Simulation summary

With r2SCAN, we obtain for K3OsBr2F6 (C2/m) a principal EFG component V_zz at the Br site of 5.83 ×10²¹ V/m², an asymmetry parameter of the electric field gradient at Br of 0.33, an abs(C_Q) for Br of 43.6 MHz and a highest Br NQR frequency of 22.2 MHz.
With r2SCAN+rVV10, we obtain for K3TlPu2Se6 (C2/m, monoclinic) a valence-band effective DOS at 300 K of 1.4e+20 per cm³, a spacing between the uppermost valence band and the next one of like spin of 0.33 eV and an energy spacing ΔE between the α- and β-spin valence-band tops of 0.05 eV.
Calculations on KFeNbSe3 (P21/m, monoclinic) with r2SCAN yield a largest local spin moment inside an integration sphere of 2.90 μ_B.
Calculations on scandium monoxide (P63/m, hexagonal) with r2SCAN yield an electronic DOS at the Fermi energy of 0.15 per eV per atom.
Calculations on C5H9NO3S (P212121, orthorhombic) with r2SCAN+rVV10 yield an energy above the convex hull of 135 meV/atom, a cohesive energy of 4.46 eV atom⁻¹ and a density ρ of 1.60 g cm⁻³.
Calculations on C15H10CsNO4 (P21, monoclinic) with r2SCAN+rVV10 yield a dE_g/dP of -124 meV/GPa, a theoretical dE_g/d ln V of 1.89 eV, a theoretical dE_g^dir/d ln V of 1.85 eV and an incompressibility K of 15.2 GPa.
Calculations on Ta3SiS6 (P63/mcm, hexagonal) with r2SCAN yield a N_5d(E_F) of Ta in states/(eV·Ta atom) of 0.55, a N_3p(E_F) of Si in states/(eV·Si atom) of 0.062 and a N_3p(E_F) of S in states/(eV·S atom) of 0.081.
With r2SCAN+U, we obtain for FeSiF6 (P-1, triclinic) an elastic constant C24 of 23.5 GPa, an elastic constant C25 of -8.5 GPa, an elastic constant C26 of -7.2 GPa, an elastic constant C34 of -2.4 GPa, an elastic constant C35 of -1.3 GPa and an elastic constant C36 of 2.0 GPa.
Calculations on PdGa6Al (C2/m, monoclinic) with r2SCAN yield a mean atoms-in-molecules (AIM) charge on Pd of -1.05 e, a mean atoms-in-molecules (AIM) charge on Ga of -0.06 e and a mean atoms-in-molecules (AIM) charge on Al of 1.44 e.
Calculations on Li2PuSbSe4 (P2/m, monoclinic) with r2SCAN yield an energy above the convex hull of 12 meV/atom, a cohesive energy of 3.61 eV atom⁻¹, a density ρ of 6.04 g cm⁻³ and a ΔH_f (incl. SOC) of -1.211 eV atom⁻¹.
With r2SCAN, we obtain for Pb2CuUS5 (Cmc21, orthorhombic) an E_f of -0.99 eV atom⁻¹.
With r2SCAN, we obtain for Y2MgIn (P4/mmm, tetragonal) a plasma frequency of 3.55 eV, a √⟨v_F²⟩ of 4.14 ×10⁵ m/s, an interconnect figure of merit ρλ of 17.3 ×10⁻¹⁶ Ω m², a minimum unscreened plasma frequency of 3.47 eV, a ħω_p (max) of 3.72 eV and a product of resistivity and electron mean free path along the most favourable axis of 15.9 ×10⁻¹⁶ Ω m².